[r²SCAN+rVV10] Cs2HgPtCl6 (#139): electrons per atom (filled shells, Cl 3p) = 5.5, band centre from the valence band top (filled shells, Cl 3p) = -2.89 eV
[r²SCAN] ZrMoC2 (#166): interband ε2 (3 eV) = 12, interband ε2 (5 eV) = 13
[r²SCAN+rVV10] ordered CsBa0.5Sr0.5Br3 (#14): hole mass (at 2° from a) = 8.2 m_e, hole mass (along b) = 16 m_e, hole mass (at 2° from the normal to the ab plane) = 18 m_e
[r²SCAN] SrCu4Zn9 (#140): reflectance (450 nm) = 63 %, reflectance (550 nm) = 61 %, reflectance (633 nm) = 65 %, reflectance (650 nm) = 67 %
[r²SCAN] Hf2ZrNiPd3As4 (#6): mean Bader charge (Hf) = 1.69 e, mean Bader charge (Zr) = 1.72 e, mean Bader charge (Ni) = -0.17 e, mean Bader charge (Pd) = -0.45 e, mean Bader charge (As) = -0.89 e
[r²SCAN+rVV10] InIrF6 (#12): mean Bader basin volume (In) = 11.4 Å³, mean Bader basin volume (Ir) = 14.0 Å³, mean Bader basin volume (F) = 13.2 Å³
[r²SCAN] Hf12TiAl3 (P4/mmm): colour CIELAB (L*) = 81, colour CIELAB (a*) = 0.00, colour CIELAB (b*) = 2, colour CIELAB (C*) = 2
[r²SCAN] NbMnFeGe (F-43m): interband ε2 (0.5 eV) = 66, interband ε2 (0.75 eV) = 48, interband ε2 (1 eV) = 35, interband ε2 (1.25 eV) = 30, interband ε2 (1.5 eV) = 28, interband ε2 (2 eV) = 19
[r²SCAN] MgSnF4 (#5): r2SCAN gap without the coupling = 3.84 eV
[r²SCAN+U] BiMgCoO5 (P21/c): net moment = 0.0 μB/atom
[r²SCAN] CuAsO3 (R-3): nearest neighbours (As–O) = 1.86 Å, nearest neighbours (Cu–O) = 2.01 Å
[r²SCAN] cubic NpPd3: largest spin moment within a sphere = 3.23 μB; vs experiment: ordered moment = 2 μB (AuCu3 type, for Np, neutron diffraction or Mössbauer)
[r²SCAN+U+rVV10] PbMnInBr5 (#15): energy above hull = 87 meV/atom, density = 4.57 g/cm³, formation energy with spin-orbit coupling = -0.932 eV/atom
[r²SCAN+rVV10] KBeGaCl4 (P21/m): mean electron mass = 1.70 m_e
[r²SCAN+rVV10] Fr2SnS4 (C2/m), 119Sn Mössbauer spectrum: isomer shift against CaSnO3 or SnO2 (Sn) = 1.40 mm/s, quadrupole splitting (Sn) = 1.45 mm/s, field gradient Vzz (Sn) = -17.2 ×10²¹ V/m², field gradient's asymmetry (Sn) = 0.34
[r²SCAN] SrAlSn3 (#12): quadrupole coupling size (Al) = 5.62 MHz, highest NQR line (Al) = 1.68 MHz